DFT results

We ran the learned potential PET-MAD, at its own relaxed structure and not DFT's on Na₃AsF₆ [Aem2] and found that its mean atomic volume of the MLFF-optimized structure is 14.06 Å³ per atom, its E_f (MLIP energies, MLIP-relaxed geometries) is -2.671 eV atom⁻¹ and its energy relative to competing phases from a machine-learning potential at its own optimized geometries is 25 meV/atom.

We ran r2SCAN meta-GGA on Rb₂Ba₂Sr₂W₂O₁₁ [C2] and found that its total magnetic moment per atom is 0.0 μ_B/atom.

We ran r2SCAN meta-GGA on Cs₅CoCl₄F₄ [Cmmm] and found that its theoretical energy gap is 1.1 eV.

When LiMn₃S₄ [I-42m] is calculated with r2SCAN meta-GGA, the total magnetic moment per atom is 0.0 μ_B/atom.